Calculated properties

We ran LAK on r2SCAN geometries on an O atom (bonded to 1 In and 2 Ga; 2.87 Å from the defect) at an O vacancy holding one H (charge +1; as H on metal; the missing O was bonded to 2 In and 1 Ga; nearest metals Ga at 1.9 Å, In at 2.1 Å, In at 2.5 Å, Ga at 3.3 Å and In at 3.7 Å) in low-density non-crystalline InGaZnO$_4$ (mass density 4.75 g/cm³) (remark: such values missed their lab check; a learned potential made the glass) and found that its ¹⁷O QCC (C_Q) is 5.11 MHz. When an O atom (bonded to 3 In and 1 Ga; 3.34 Å from the defect) at interstitial H (charge +1; as a hydroxyl; nearest metals In at 2.4 Å, In at 2.8 Å, Zn at 2.8 Å, In at 2.8 Å and In at 2.9 Å) in a-InGaZnO (In:Ga:Zn = 3:1:1) is calculated with LAK on r2SCAN geometries (remark: such values missed their lab check; a learned potential made the glass), the ¹⁷O QCC (C_Q) is -2.00 MHz. We ran HSE06 on r2SCAN geometries on an O atom (bonded to 2 In, 1 Ga and 1 Zn at 1.84 to 2.22 Å) in a-InGaZnO (In:Ga:Zn = 1:1:2) (defect-free, quenched sample 1) (remark: such values missed their lab check; a learned potential made the glass) and found that its ¹⁷O QCC (C_Q) is -3.75 MHz. When an O atom (bonded to 2 In, 1 Ga and 1 Zn at 1.88 to 2.27 Å) in a-InGaZnO (In:Ga:Zn = 3:2:1) (defect-free, quenched sample 2) is calculated with LAK on r2SCAN geometries (remark: such values missed their lab check; a learned potential made the glass), the ¹⁷O QCC (C_Q) is 4.40 MHz. When an O atom (bonded to 2 Ga; 3.56 Å from the defect) at interstitial H (charge +1; as a hydroxyl; nearest metals Ga at 2.4 Å, Ga at 2.5 Å, Ga at 2.7 Å, Ga at 3.1 Å and Ga at 3.3 Å) in Ga$_2$O$_3$ in the amorphous phase is calculated with HSE06 on r2SCAN geometries (remark: such values missed their lab check; a learned potential made the glass; includes a lasting rearrangement of the glass), the ¹⁷O QCC (C_Q) is -6.16 MHz. When an O atom (bonded to 1 In, 1 Ga and 1 Zn; 3.26 Å from the defect) at an O vacancy (charge 0; the missing O was bonded to 4 In; nearest metals In at 1.7 Å, In at 2.1 Å, In at 2.2 Å, In at 2.4 Å and Ga at 3.4 Å) in a-InGaZnO (In:Ga:Zn = 3:1:2) is calculated with r²SCAN (remark: such values missed their lab check; a learned potential made the glass; includes a lasting rearrangement of the glass; the sign means little, as η is near 1), the ¹⁷O QCC (C_Q) is -2.60 MHz and the asymmetry parameter η of the electric field gradient tensor is 0.96. We ran r²SCAN on an O atom (bonded to 2 In and 1 Ga at 1.88 to 2.18 Å) in amorphous In-Ga-Zn oxide (In:Ga:Zn = 1:3:2) (defect-free, quenched sample 3) (remark: such values missed their lab check; a learned potential made the glass) and found that its ¹⁷O QCC (C_Q) is 4.68 MHz and its asymmetry parameter η of the electric field gradient tensor is 0.27. When an O atom (bonded to 3 Ga at 1.86 to 1.90 Å) in a-InGaZnO (In:Ga:Zn = 1:4:1) (defect-free, quenched sample 1) is calculated with r2SCAN with semicore states (remark: such values missed their lab check; a learned potential made the glass), the ¹⁷O QCC (C_Q) is 5.27 MHz. We ran r²SCAN on an O atom (bonded to 1 In and 2 Zn; to 1 In and 3 Zn without the defect; 2.42 Å from the defect) at interstitial H (charge -1; as a hydroxyl; nearest metals Zn at 2.4 Å, Zn at 2.6 Å, Zn at 2.6 Å, Ga at 2.7 Å and In at 2.7 Å) in amorphous In-Ga-Zn oxide (In:Ga:Zn = 1:1:4) (remark: such values missed their lab check; a learned potential made the glass; the structure isn't a minimum in HSE06; it may ionize in a larger cell; metals trap two of the electrons, and in HSE06 such forms are almost never as stable as charge +1) and found that its ¹⁷O QCC (C_Q) is -3.43 MHz and its asymmetry parameter η of the electric field gradient tensor is 0.87. We ran HSE06 on r2SCAN geometries on an O atom (neighbours Ga at 1.85 Å (which has 4 O), Zn at 1.93 Å (4 O), Zn at 1.96 Å (4 O); 2.81 Å from the defect) at interstitial H (charge -1; as H on metal; nearest metals Ga at 1.6 Å, Ga at 2.3 Å, Zn at 2.6 Å, Zn at 3.1 Å and Zn at 3.3 Å) in a-InGaZnO (In:Ga:Zn = 1:3:6) (remark: such values missed their lab check; a learned potential made the glass; usually not the lowest form at this charge) and found that its ¹⁷O QCC (C_Q) is 2.95 MHz and its asymmetry parameter η of the electric field gradient tensor is 0.22. When an O atom (bonded to 2 In, 1 Ga and 1 Zn; to 2 In, 2 Ga and 1 Zn without the defect; 2.37 Å from the defect) at an O vacancy (charge +2; the missing O was bonded to 2 In and 1 Ga; nearest metals In at 2.3 Å, In at 2.3 Å, Ga at 2.4 Å, Zn at 2.6 Å and Zn at 3.4 Å) in a-InGaZnO (In:Ga:Zn = 4:2:3) is calculated with LAK on r2SCAN geometries (remark: such values missed their lab check; a learned potential made the glass), the ¹⁷O QCC (C_Q) is -2.96 MHz. When an O atom (bonded to 2 In and 2 Zn at 1.99 to 2.29 Å) in a-InGaZnO (In:Ga:Zn = 5:1:6) (defect-free, quenched sample 1) is calculated with r2SCAN with semicore states (remark: such values missed their lab check; a learned potential made the glass), the ¹⁷O QCC (C_Q) is -2.67 MHz. When an O atom (bonded to 4 In; 3.80 Å from the defect) at an O vacancy holding one H (charge +1; as H on metal; the missing O was bonded to 4 In; nearest metals In at 2.2 Å, In at 2.3 Å, In at 2.5 Å, In at 2.7 Å and Zn at 2.9 Å) in non-crystalline In-Zn oxide of metal composition In:Zn = 5:1 is calculated with HSE06 on r2SCAN geometries (remark: such values missed their lab check; a learned potential made the glass), the ¹⁷O QCC (C_Q) is -2.54 MHz. When an O atom (bonded to 3 In and 1 Ga; 2.92 Å from the defect) at an O vacancy (charge +2; the missing O was bonded to 2 In and 1 Ga; nearest metals In at 2.2 Å, Ga at 2.9 Å, Zn at 3.2 Å, In at 3.4 Å and Ga at 3.8 Å) in a-InGaZnO (In:Ga:Zn = 2:1:1) is calculated with r²SCAN (remark: such values missed their lab check; a learned potential made the glass), the ¹⁷O QCC (C_Q) is -2.71 MHz and the asymmetry parameter η of the electric field gradient tensor is 0.63. We ran HSE06 on r2SCAN geometries on an O atom (bonded to 1 In, 1 Ga and 1 Zn at 1.80 to 2.08 Å) in a-InGaZnO (In:Ga:Zn = 2:2:1) (defect-free, quenched sample 2) (remark: such values missed their lab check; a learned potential made the glass) and found that its ¹⁷O QCC (C_Q) is 5.24 MHz. We ran HSE06 on r2SCAN geometries on an O atom (bonded to 4 In at 2.11 to 2.29 Å) in amorphous In-Ga oxide (In:Ga = 3:1) (defect-free, quenched sample 3) (remark: such values missed their lab check; a learned potential made the glass; the sign means little, as η is near 1) and found that its ¹⁷O QCC (C_Q) is 1.27 MHz.